compound, symmetry, system, experiment, method, remark, calculated band gap [eV]
C4H11NO2S, #31, -, -, TASK, -, 8.72
Sn3NiCu2, #65, -, -, BEEF-vdW, -, 0.00
AlHgBr4, #2, -, -, DD-r2SCANH, -, 4.26
UCa2As2O10, #12, -, -, HSE06, -, 4.11
Zn2Ni3Pt3, #47, -, -, HSE06, -, 0.00
MnLaSbO6, #149, at 6 GPa, -, HSE06, -, 4.24
Sn3TaSSe7, #156, -, -, rVV10, -, 0.00
CuW4MoTa6, #44, -, -, PBEsol, -, 0.00
Ag7Pt3, #12, -0.75% biaxial strain in the (001) plane, -, PBEsol, -, 0.00
Au2HgGeTe2S2, C2, on the lattice of Ag2HgGeTe2S2, -, PBEsol, doubtful: the gap is so narrow that the bands may be crossed or inverted, 0.06
ReNb2S3Se3, #8, -, -, HSEsol, -, 0.00
C7H5Br2NO2, #2, +1.5% uniaxial strain along [001], -, LDA, -, 2.65
Ni2RuAgC, #123, on the lattice of MgRuNi2C, -, HSE06, -, 0.00
tricalcium divanadate, #12, -0.75% uniaxial strain along [010], "unstrained Ca3V2O8 (R3c): optical gap = 3.5 eV (fundamental absorption boundary, optical absorption)", GW (G0W0@r2SCAN), -, 5.83
CI3F3Ge, C2/m, -, -, rVV10, -, 1.50
Zn2Au2Ba3P4, #164, at 8 GPa, -, r2SCAN, -, 0.00